## orthorhombic Ni-Cu compound NiCu (Cmmm)
vdW-DF-C09 results
⟨vF⟩: 3.251 10⁵ m/s

## 3C-Ag
PBEsol results
⟨vF⟩: 14.12 10⁵ m/s
G_VRH: 35.92 GPa
isotropic Young's modulus in the Voigt–Reuss–Hill (VRH) scheme: 97.96 GPa
stiffness matrix element C11: 145.1 GPa
stiffness matrix element C12: 106.8 GPa
stiffness matrix element C44: 54.68 GPa
experimental value: shear modulus 28 GPa (fcc), Young's modulus 75.8 GPa (298 K), C11 122 GPa (cubic, single crystal, 298 K, adiabatic), C12 93.4 GPa (fcc, 298 K), C44 46.1 GPa (A1, single crystal, 298 K, adiabatic)